Formula & Symmetry & System & Functional & Remark & Highest-frequency Γ mode without LO–TO splitting [cm-1] \\
\hline
Cu$_2$ZnBr$_4$ & P-42m, tetragonal & pressure: 4.5 GPa & GFN1-xTB (tight binding) & doubtful: it relaxed to a cell whose proportions differ from the given one's by over 8%; without LO-TO splitting & 228 \\
CdZn3Se3Te & Cm & +3% uniaxial strain along [001], other dimensions held & HSE06 & without LO-TO splitting & 191 \\